Computed values

m-ZrO2, Se(O) defect, charge +3, spin 1/2, on the O site with 3 Zr at a mean 2.09 Å, about C1 symmetry, nucleus: Zr with 7 O at 2.03 to 2.30 Å and 1 Se at 3.54 Å, 3.54 Å from the atom with the most spin by r2SCAN on HSE06 geometries (remark: this charge is never the stable one; the isotropic part lacks core polarization; in a test radical the isotropic part was over 25% off the all-electron value) => ⁹¹Zr dipolar hyperfine term T (A∥ = a_iso + 2T) -1.42 MHz